- rhombohedral perovskite lanthanum aluminum oxide, Ca at the Al position, with the pure elements as reservoirs: rev-vdW-DF2 with HSE06 band edges (remark: not checked against measurements) formation energy with the Fermi level at midgap 3.53 eV, favoured charge state with the Fermi energy at the middle of the band gap -1 e
- ordered AlSb$_{0.5}$As$_{0.5}$ [P$\bar{4}$m2, No. 115], Cr at the Al position, an ordered alloy, with the pure elements as reservoirs: HSE06 hybrid DFT (remark: a hybrid suits this metal reservoir poorly; not checked against measurements) formation energy with the Fermi level at midgap 1.42 eV, favoured charge state with the Fermi energy at the middle of the band gap 0.00 e, formation energy at the VBM for charge state 0 1.42 eV, formation energy at the VBM for charge state -1 2.21 eV
- ordered In$_{0.75}$Al$_{0.25}$As [P$\bar{4}$3m, No. 215], Pd interstitial, an ordered alloy, with the pure elements as reservoirs: rev-vdW-DF2 with HSE06 band edges (remark: a lower state may be missing; not checked against measurements) formation energy with the Fermi level at midgap 0.86 eV, favoured charge state with the Fermi energy at the middle of the band gap 0.00 e
- stibnite Sb2S3 [Pnma], Au on Sb's site, on the 4c site with 6 S neighbours at a mean 2.84 Å, with the pure elements as reservoirs: HSE06 hybrid DFT (remark: not checked against measurements) formation energy with the Fermi level at midgap 1.05 eV, favoured charge state with the Fermi energy at the middle of the band gap -2 e, formation energy at the VBM for charge state +2 0.66 eV, formation energy at the VBM for charge state 0 1.35 eV, formation energy at the VBM for charge state -2 2.89 eV
- MgAl2O4 spinel [Fd-3m], Nb on Mg's site, with the pure elements as reservoirs: rev-vdW-DF2 with HSE06 band edges (remark: not checked against measurements) formation energy with the Fermi level at midgap 3.69 eV, favoured charge state with the Fermi energy at the middle of the band gap 2 e
- B20 ruthenium monosilicide, Li interstitial, with the pure elements as reservoirs: HSE06 hybrid DFT (remark: an unsure finite-size correction; a lower state may be missing; not checked against measurements) formation energy with the Fermi level at midgap 2.68 eV, favoured charge state with the Fermi energy at the middle of the band gap 1 e, formation energy at the VBM for charge state +1 2.31 eV, formation energy at the VBM for charge state 0 2.79 eV
- ordered Mg$_{0.125}$Zn$_{0.875}$Se [F$\bar{4}$3m, No. 216], Pd interstitial, an ordered alloy, with the pure elements as reservoirs: r2SCAN with HSE06 band edges (remark: a lower state may be missing; not checked against measurements) formation energy with the Fermi level at midgap 1.47 eV, favoured charge state with the Fermi energy at the middle of the band gap 0.00 e
- ordered Mg$_{0.5}$Zn$_{0.5}$Se [P$\bar{4}$m2, No. 115], H interstitial, an ordered alloy, with the pure elements as reservoirs: r2SCAN+rVV10 with HSE06 band edges (remark: a lower state may be missing; not checked against measurements) formation energy with the Fermi level at midgap 1.18 eV, favoured charge state with the Fermi energy at the middle of the band gap 1 e